{"formula": "oxygen interstitial in a-Ga₂O₃", "case": "site whose q = 0 relaxed structure is a peroxide, Ga–O distances 1.95 and 1.97 Å to one O and 1.91 and 2.03 Å to its partner, n-type limit with E_F at the CBM, ½O₂ reservoir", "xc": "HISS", "remark": "a learned potential made the glass; not checked against measurements, and a related check on crystals missed; one site in one model; includes a lasting rearrangement of the glass", "formation energy in charge state -2 [eV]": -3.26}
{"formula": "interstitial Ga near the interface of amorphous Al2O3 on amorphous InGaZn4O7", "case": "6.7 Å into the amorphous InGaZn4O7 from interface 2, bonded to 5 O at charge +3, Fermi level at the VBM of amorphous InGaZn4O7, against α-Ga", "xc": "hybrid DFT (HSE06)", "remark": "one site in one model; includes a wider rearrangement of the stack; the defect moves or rebonds away from this site; not converged with the cell's size; a hybrid's energy for a metal is a doubtful reference; not checked against measurements", "defect formation energy in charge state +3 [eV]": -8.85}
{"formula": "CH3N(CH3)CH2CH2N adsorbed on Al-terminated Ni2Al3(10-11)", "xc": "rev-vdW-DF2", "remark": "this method missed its lab check", "E_f [CH₄(g)/NH₃(g)/H₂(g) reference] [eV]": 1.75}
{"formula": "CF3C(O)CO adsorbed on Ir(100)", "xc": "r2SCAN+rVV10//rev-vdW-DF2", "remark": "the same calculation in rev-vdW-DF2 missed its lab check", "formation energy relative to H₂O(g), CH₄(g), HF(g) and H₂(g) [eV]": 5.50}
{"formula": "HCO adsorbed on the (100) facet of NiAl with Al as the terminating layer", "xc": "RPBE//rev-vdW-DF2", "remark": "the same calculation in rev-vdW-DF2 missed its lab check", "E_f [CH₄(g)/H₂O(g)/H₂(g) reference] [eV]": 0.52}
{"formula": "SiH₃SiHSiH₃ adsorbed on the Si-terminated Mo₃Si(110) surface pre-covered by 7.4 Br nm⁻²", "case": "slab area 1.35 × 10⁻¹⁴ cm² per cell", "xc": "optB88-vdW//rev-vdW-DF2", "remark": "the same calculation in rev-vdW-DF2 missed its lab check on clean surfaces; the layer rearranges into a higher form than its reference, and a lower one may exist", "formation energy w.r.t. SiH₄(g) + H₂(g) [eV]": 0.66}
{"formula": "interstitial F in a non-crystalline In-Ga-Zn mixed oxide (In:Ga:Zn = 2:3:1 by moles of metal)", "case": "site where it relaxes to a fluoride ion in charge state -1, F coordinated to two Ga atoms at 1.99 and 1.99 Å, E_F at the CBM, relative to ½F₂", "xc": "HISS", "remark": "a learned potential made the glass; not checked against measurements; one site in one model; may include the glass's own relaxation", "formation energy in charge state -1 [eV]": -3.72}
{"formula": "NH₂NH adsorbed on Ru(0001) with a precoverage of 5.9 CH₃ nm⁻²", "case": "slab area 1.02 × 10⁻¹⁴ cm² per cell", "xc": "RPBE//rev-vdW-DF2", "remark": "the same calculation in rev-vdW-DF2 missed its lab check on clean surfaces", "formation energy w.r.t. NH₃(g) + H₂(g) [eV]": 1.61, "shift in adsorption energy vs. the clean surface (positive if weaker) [eV]": 0.52}
{"formula": "Al(CH3)2 adsorbed on Al-terminated γ-TiAl(110) precovered with 4.4 N(CH3)2 per nm²", "case": "slab area 1.37 × 10⁻¹⁴ cm² per cell", "xc": "optB88-vdW//rev-vdW-DF2", "remark": "the same calculation in rev-vdW-DF2 missed its lab check on clean surfaces; the layer rearranges into a higher form than its reference, and a lower one may exist", "E_f [reference phases: Al(s), CH₄(g), H₂(g)] [eV]": 0.64}
{"formula": "hydrogen interstitial near the heterointerface of an amorphous HfO₂ film on amorphous Al₂O₃", "case": "distance to interface 1 = 1.9 Å, in a-Al₂O₃, CN(O) = 1 at q = +1, CN(Al) = 2 at q = -1, E_F - E_VBM(a-HfO₂) = 0, μ referenced to H₂ molecules", "xc": "HISS", "remark": "one site in one model; the H stays a proton, with its electrons on the stack's own atoms; not checked against measurements", "defect formation energy in charge state 0 [eV]": 1.99}
{"formula": "SiH3 adsorbed on Si-terminated PtSi(011) (axes b < a < c) precovered with 3.8 CH2CHCH2 per nm²", "case": "slab area 1.58 × 10⁻¹⁴ cm² per cell", "xc": "rev-vdW-DF2", "remark": "this method missed its lab check on clean surfaces", "formation energy w.r.t. SiH₄(g) + H₂(g) [eV]": -0.51, "shift in adsorption energy vs. the clean surface (positive if weaker) [eV]": 0.39}
{"formula": "substitutional N on an O site near the amorphous HfO₂/amorphous SiO₂ interface", "case": "1.3 Å into the amorphous HfO2 from interface 1, at a site bonded to 3 Hf, Fermi level at the VBM of amorphous HfO2, against N2 molecules and O2 molecules", "xc": "DFT (r2SCAN)", "remark": "one site in one model; includes a wider rearrangement of the stack; not checked against measurements", "defect formation energy in charge state +2 [eV]": 2.47}
{"formula": "interstitial H in a non-crystalline Ga-Sn-Zn mixed oxide (Ga:Sn:Zn = 1:2:4 by moles of metal)", "case": "site mean, E_F set to the CBM, μ = ½E(H₂)", "xc": "DD-PBE0", "remark": "a learned potential made the glass; not checked against measurements", "formation energy in charge state +1 [eV]": -0.39, "formation energy in charge state -1 [eV]": -0.45, "defect formation energy ΔE_f(q = -1) with q = -1 limited to hydride geometries [eV]": 0.59}
{"formula": "interstitial Li near the interface of amorphous SiO2 on amorphous InGaZnO4", "case": "0.7 Å into the amorphous SiO2 from interface 2, bonded to 3 O at charge +1, Fermi level at the VBM of amorphous InGaZnO4, against bcc Li", "xc": "hybrid DFT (HSE06)", "remark": "one site in one model; a hybrid's energy for a metal is a doubtful reference; not checked against measurements", "defect formation energy in charge state +1 [eV]": -4.92}
{"formula": "cyclic adsorbate cyclo[CH(CH₃)CH₂N(CH₃)₂SiHO] on a Ni(111) slab", "xc": "RPBE//rev-vdW-DF2", "remark": "the same calculation in rev-vdW-DF2 missed its lab check", "formation energy relative to CH₄(g), NH₃(g), SiH₄(g), H₂O(g) and H₂(g) [eV]": 4.13}
{"formula": "O interstitial near the Si(110) interface with SiO₂", "case": "4.8 Å deep into amorphous SiO₂ (interface 1), Q = 0 bonded to 2 Si, Q = -2 bonded to 2 Si, Fermi level at the Si valence band maximum, with respect to O₂ molecules", "xc": "DFT (r2SCAN)", "remark": "one site in one model; the defect moves or rebonds away from this site; not converged with the cell's size; its depth differs with its charge; not checked against measurements", "defect formation energy in charge state -2 [eV]": 0.60}